DFT results

FO$_{4}$Sc$_{3}$ (C2/m)
functional: r²SCAN
E$_{form}$: -3.90 eV/atom

Ba$_{5}$O$_{6}$Sr (C2/m)
functional: r²SCAN
density: 5.85 g/cc
energy relative to competing phases: 13 meV atom⁻¹
E$_{coh}$: 5.20 eV/atom

In$_{2}$N$_{9}$Zr$_{8}$ (R$\bar{3}$m)
functional: r²SCAN
net magnetization: 0.00 μ_B/atom

Ca$_{8}$Ga$_{12}$O$_{27}$ (R3m)
functional: HSE
net magnetization: 0.00 μ_B/atom

Zn2I3F (Cmc21)
functional: HSE
theoretical minimum direct band gap: 3.03 eV
theoretical energy gap including spin-orbit interaction: 2.99 eV
density: 3.83 g/cc
energy relative to competing phases: 79 meV atom⁻¹

GaIr$_{2}$Mg$_{2}$Ni (Cmcm)
functional: r²SCAN
theoretical VBM–CBM gap: 0.00 eV

Ba$_{3}$O$_{7}$Si$_{2}$ (P6$_{3}$/mmc)
functional: r²SCAN
weighted surface energy of the Wulff shape: 0.73 J m⁻²
Wulff area fraction of the main facet family: 41 %
particle flatness (Wulff model): 1
degree of elongation of the equilibrium particle shape: 1.25
equilibrium morphology sphericity: 0.95
nanoparticle formation energy (size 5 nm): -3.101 eV/atom

rhombohedral cadmium metastannate
functional: r²SCAN
bulk elastic modulus: 152 GPa
measured: CdSnO3 (phase not stated): bulk modulus 185 GPa

Cu$_{15}$Ga$_{16}$KTe$_{32}$ (P$\bar{4}$)
functional: HSEsol
E$_{form}$: -0.40 eV/atom

Mg$_{16}$Pt$_{9}$ (F$\bar{4}$3m), neutral Pt vacancy, Pt-rich conditions
functional: r²SCAN
energy of formation: 0.34 eV

Hf$_{2}$O$_{10}$Sn$_{3}$ (Cmmm)
functional: DD-r2SCANH with spin-orbit coupling
DD-r²SCANH E$_{g}$(min. direct) − E$_{g}$(fundamental): 0.00 eV

MoO$_{6}$RhY (P2$_{1}$/c), (031) facet
functional: r²SCAN
molecular adsorption energy of H$_{2}$O with the functional used: -1.55 eV

Mo20FeSi42 (P2)
functional: r²SCAN
rigidity modulus: 167 GPa
Young's modulus E: 400 GPa

WS4 (C2/c)
functional: r2SCAN+rVV10
E$_{form}$: -0.31 eV/atom

B$_{10}$CsF$_{40}$LiMg$_{4}$ (P$\bar{1}$)
functional: r²SCAN
Wulff area fraction of the main facet family: 63 %
degree of elongation of the equilibrium particle shape: 1.01
nanoparticle formation energy (size 5 nm): -3.253 eV/atom

Rh3Bi14 (Fddd), (113) surface
functional: r2SCAN+rVV10
remark: perhaps lowered by a distortion
surface energy σ: 0.60 J m⁻²